According to r2SCAN+rVV10, Ag2ZnPtS4 [P1] has a volume of 20.6 Å³/atom. At the r2SCAN+rVV10 level, Mg1 Po1 [#225] shows a volume of 28.4 Å³/atom. At the r2SCAN level, Al2SnSi2 (aluminum tin silicide) [#38] shows a volume of 20.9 Å³/atom. At the r2SCAN level, Ba2MnAlN3 [P-1] shows a volume of 17.9 Å³/atom. According to r2SCAN, Zr2SiO6 [P42/mnm] has a volume of 11.0 Å³/atom. At the r2SCAN level, Nd2TiVO6 (neodymium titanium vanadium oxide) [#128] shows a volume of 11.8 Å³/atom. According to r2SCAN, HfTi2N4 (hafnium titanium nitride) [#13] has a volume of 11.5 Å³/atom. According to PBEsol, ThFe [P21/m] has a volume of 19.9 Å³/atom. At the r2SCAN+U level, Ni2HfO4 (nickel hafnium oxide) [#63] shows a volume of 10.0 Å³/atom. At the r2SCAN+rVV10 level, Sb2 Si1 Te5 [#10] shows a volume of 33.3 Å³/atom. At the r2SCAN+rVV10 level, CaCO3·5H2O [Cc] shows a volume of 8.9 Å³/atom. According to HSE06, Fe2GaVO6 (iron gallium vanadium oxide) [#146] has a volume of 10.0 Å³/atom. At the r2SCAN level, B2 Ca1 O6 Te1 [#145] shows a volume of 11.8 Å³/atom. According to r2SCAN, Co2ZnSi [P4/mmm] has a volume of 10.9 Å³/atom. According to r2SCAN, BaSrGa2Se5 [Pbca] has a volume of 28.1 Å³/atom. According to r2SCAN, Al2 B1 N3 [#5] has a volume of 8.9 Å³/atom. According to r2SCAN+rVV10, ScAlSe3 (scandium aluminum selenide) [#11] (spin polarization neglected) has a volume of 25.3 Å³/atom. According to r2SCAN, Al2RuO5 (aluminum ruthenium oxide) [#15] has a volume of 9.5 Å³/atom. At the r2SCAN level, YGa3O6 (yttrium gallium oxide) [#194] shows a volume of 10.1 Å³/atom. At the r2SCAN level, intermetallic SrCuIn5 [#38] (spin polarization neglected) shows a volume of 25.6 Å³/atom. According to r2SCAN+rVV10, RbCaScS3 (rubidium calcium scandium sulfide) [#11] has a volume of 23.5 Å³/atom. At the r2SCAN level, intermetallic Sc6MnNi [#11] shows a volume of 21.2 Å³/atom. At the r2SCAN level, MnFeAl3Si (manganese iron aluminum silicide) [#136] shows a volume of 12.3 Å³/atom. At the r2SCAN level, Hf4GaSb3 (hafnium gallium antimonide) [#146] shows a volume of 21.4 Å³/atom. According to r2SCAN, Ta7C (tantalum carbide) [#12] has a volume of 16.6 Å³/atom. At the PBEsol level, N12 Na1 Sr5 Ti4 V2 [#99] shows a volume of 13.8 Å³/atom. At the r2SCAN+rVV10 level, BiCuVO6 (bismuth copper vanadium oxide) [#2] shows a volume of 13.7 Å³/atom. According to r2SCAN, intermetallic Fe2RuPd [#225] has a volume of 13.4 Å³/atom. At the r2SCAN level, Sr2ZrSe4 (strontium zirconium selenide) [#194] shows a volume of 31.0 Å³/atom. According to r2SCAN, intermetallic LuOsPd [#1] has a volume of 17.8 Å³/atom. At the r2SCAN level, Y4GaN5 (yttrium gallium nitride) [#36] shows a volume of 14.2 Å³/atom. According to r2SCAN, HfMo2O6 [P21/c] has a volume of 11.4 Å³/atom.